DFT results

r2SCAN shifted to the HSE06 gap run on CdCl4Li2 [#74] finished: onset of direct absorption at 1 per μm = 5.51 eV, calculated onset above band gap = 0.36 eV, onset of direct absorption at 10 per μm = 6.38 eV, direct absorption at 589 nm = 0.00 per μm, efficiency of an ideal solar cell 0.5 μm thick by direct absorption = 0.0 %
r2SCAN+rVV10 run on C3H10Br3HgN [#14] finished: elastic constant (C44) = 5.7 GPa, elastic constant (C55) = 4.6 GPa, elastic constant (C66) = 5.7 GPa, elastic constant (C15) = 1.2 GPa, elastic constant (C25) = 1.3 GPa, elastic constant (C35) = 2.2 GPa
r²SCAN run on Al5Sc4Ti [#123] finished: nearest neighbours (Ti–Al) = 2.77 Å, nearest neighbours (Sc–Al) = 2.91 Å
HSE run on LaScTe2 [#160] finished: calculated band gap = 0.0 eV
HSE run on cubic F6MnRb2 finished: calculated least direct gap = 5.74 eV
r²SCAN run on Zr6Sn2Si [P-62m] finished: mean Bader charge (Zr) = 1.00 e, mean Bader charge (Sn) = -1.83 e, mean Bader charge (Si) = -2.32 e
r2SCAN+U+rVV10 run on F12MnTa2 [#2] finished: electron mass (at 10° from [1−1−1]) = 8.9 m_e, electron mass (at 19° from b) = 22 m_e, electron mass (at 26° from the normal to the bc plane) = 34 m_e
r2SCAN shifted to the HSE06 gap run on B2O6Tl3Y [#164] finished: onset of direct absorption at 1 per μm = 3.54 eV, calculated onset above band gap = 0.09 eV, onset of direct absorption at 10 per μm = 3.56 eV, direct absorption at 589 nm = 0.00 per μm, efficiency of an ideal solar cell 0.5 μm thick by direct absorption = 1.1 %
r²SCAN run on Au2Na6Pd [#166] finished: reflectance (450 nm) = 51 %, reflectance (550 nm) = 63 %, reflectance (633 nm) = 65 %, reflectance (650 nm) = 66 %
r²SCAN run on BaHLi2Sb [#63] finished: energy above hull = 29 meV/atom, cohesive energy = 2.86 eV/atom, density = 4.21 g/cm³, formation energy with spin-orbit coupling = -0.849 eV/atom
r²SCAN run on Sb3Sn3Zr10 [#189] finished: bulk modulus = 108 GPa
r²SCAN run on Bi6O16P2Ti [#5] finished: mean electron effective mass = 3.30 electron masses
r2SCAN+rVV10 run on C16H11MnMoO9S2 [#2] finished: mean Bader charge (Mn) = 0.97 e, mean Bader charge (Mo) = 1.40 e, mean Bader charge (H) = 0.10 e, mean Bader charge (C) = 0.49 e, mean Bader charge (O) = -1.19 e, mean Bader charge (S) = -0.28 e
r2SCAN+rVV10 run on SrCa2N [R-3m] finished: states at the Fermi level per eV per atom of its element (Sr 4d) = 1.48, states at the Fermi level per eV per atom of its element (Ca 3d) = 0.15, states at the Fermi level per eV per atom of its element (N 2p) = 0.10
r²SCAN run on N3ZnZr6 [#11] finished: formation energy = -1.2 eV per atom
r2SCAN+rVV10 run on C10H12Br4Cl2CuN2O [P-1] finished: nearest neighbours (H–O) = 0.97 Å, nearest neighbours (N–H) = 1.03 Å, nearest neighbours (H–C) = 1.08 Å, nearest neighbours (C–C) = 1.38 Å, nearest neighbours (C–Cl) = 1.71 Å, nearest neighbours (Cu–Br) = 2.36 Å